Computed values

When Sc3Ru3GeP2 in P-62m is calculated with r²SCAN, the average partial charge on scandium by Bader partitioning is 1.62 e, the average partial charge on ruthenium by Bader partitioning is -0.66 e, the average partial charge on germanium by Bader partitioning is -0.16 e and the average partial charge on phosphorus by Bader partitioning is -1.36 e.
When hexagonal ordered TaTe1.5Se0.5 in P-6m2, #187 is calculated with r2SCAN+rVV10 (remark: metallic, and in good metals electrons carry most of the heat), the bulk/shear modulus ratio is 1.56, the longitudinal wave speed c_L is 2.90 km/s, the sound velocity v_T (shear mode) is 1.70 km/s, the average elastic wave velocity v_m is 1.89 km/s, the Θ_D is 189 K and the minimum lattice contribution to the thermal conductivity is 0.40 W/mK.
We ran HSE on YAl3O6 in C2/c and found that its calculated minimum vertical gap between the valence and conduction bands is 6.54 eV and its bandgap calculated with spin–orbit coupling (SOC) is 6.25 eV.
When tetragonal BiGa2Mg5 in I4/mcm, #140 is calculated with r²SCAN, the per-atom electron population of the occupied Bi(6p) states is 4.6 and the occupied Bi 6p band center relative to the Fermi level is -3.13 eV.
We ran r²SCAN on CaIrIn in Pnma and found that its ΔH_f is -0.53 eV/atom.
When RbErS2 in R-3m is calculated with HSE (remark: 4f levels left out), the calculated minimum vertical gap between the valence and conduction bands is 4.03 eV.
We ran r²SCAN on tetragonal CuRh2Mo in I4/mmm, #139 and found that its ω_p is 5.35 eV, its square root of the mean-square Fermi velocity is 5.39 ×10⁵ m/s, its λ × ρ_0 is 9.81 ×10⁻¹⁶ Ω m², its smallest intraband plasma frequency is 5.14 eV, its largest intraband plasma frequency is 5.75 eV and its ρ × λ (best axis) is 7.75 ×10⁻¹⁶ Ω m².
We ran r2SCAN+rVV10 on Cs3Rb2CuSb2 in R-3m and found that its electron density-of-states effective mass is 0.24 mₑ, its conduction-band effective DOS at 300 K is 2.9e+18 per cm³, its energy separation to the next conduction band is 0.70 eV, its hole eff. mass is 0.97 mₑ, its valence band DOS mass is 2.1 mₑ and its valence-band effective DOS at 300 K is 7.6e+19 per cm³.